Computed values

formula; space group; system; method; remark; result; experiment
Ba2LiInO4 (barium lithium indium oxide); P4/mmm, No. 123; La(Ba) center, 12.5% La substitution; DFT-PBEsol; -; "lattice constant a 4.170 Å; lattice constant c 8.108 Å; mean distance from the doped site to its 8 nearest neighbours 2.621 Å; change in volume per atom -0.556 %"; -
CrAu3; Pm-3m; (111) surface, 7.0 Å film; DFT-r2SCAN; doubtful; density of states within about 0.2 eV of the Fermi level 0.438 states/eV per atom; -
GaSc3O6 (gallium scandium oxide); R3, No. 146; -; DFT-PBEsol; -; formation energy -3.2 eV per atom; -
KLaF4 (potassium lanthanum fluoride); Pmn2_1, No. 31; Na(K) center, site fraction 1/4; DFT-PBEsol; -; "lattice constant a 3.812 Å; lattice constant b 6.756 Å; lattice constant c 7.288 Å; mean distance from the doped site to its 5 nearest neighbours 2.370 Å; change in volume per atom -2.647 %"; -
(100) LaTeF surface; P4/nmm, No. 129; 8.5 Å thick film; DFT-PBEsol; -; electron affinity 3.5 eV; -
ordered Sn0.5Ge0.5Se; P2_1/m, No. 11; -; rev-vdW-DF2; -; hole mass (harmonic mean over directions) 0.242 m_e; -
(100) In3NAs2 surface; I-4m2, No. 119; 4.1 Å thick film; DFT-r2SCAN; -; theoretical smallest direct gap 0.502 eV; -
alpha-Ti; -; neutral V(Ti) center, 36-atom host supercell, chemical potentials taken from the elemental phases; DFT-PBEsol; -; formation energy 2.1 eV; Ti (P63/mmc): vacancy formation energy = 1.27 eV
H4SnN2F2; C2/m, No. 12; ultrathin sheet, thickness of 2 layers; HSE06@PBE; -; theoretical band gap 4.8 eV; -
tetradymite-type Sb2SeTe2; -; ultrathin sheet, thickness of 3 layers; MACE-MPA-0+D3(BJ) (machine-learned potential); -; cleavage energy 0.4 J/m²; -
(001) In surface; Im-3m, No. 229; 7.4 Å thick film; DFT-PBEsol; -; "mean distance to the nearest neighbour 3.190 Å; distance between the film's outermost nuclei 5.409 Å; shortest distance between two atoms 3.187 Å"; -
6H-perovskite NaBa3Ru2O9; -; La(Ba) center (site 1 of 2), site fraction 1/6; DFT (LDA); "not the ground state; doubtful"; "net spin moment of the cell 0.003 μB; largest spin moment on one atom 0.002 μB"; -
SrCaSbI; P4/mmm; -; r²SCAN+D3(BJ); -; lowest optical phonon at the zone centre (negative if imaginary) 37.42 cm⁻¹; -
ordered Mg0.5Zn0.5Te; Pmn2_1, No. 31; neutral V(Mg) center, 32-atom supercell; DFT-PBE; doubtful: the moment doesn't fit the electron count, so bands are partly filled on this k-mesh; "theoretical widest gap near the Fermi level 1.439 eV; theoretical gap between filled and empty levels 0.000 eV"; -
ZrTiCoSi2 (zirconium titanium cobalt silicide); I-4m2, No. 119; (100) facet, 3.8 Å thick film; PET-OMat-S (machine-learned potential); -; surface energy 1.7 J/m²; -
α-SnO; P4/nmm; neutral Sn vacancy, 32-atom cell, O-rich; MACE-MPA-0 (machine-learned potential); doubtful: it includes the strain energy of another functional's geometry; formation energy -1.2 eV; -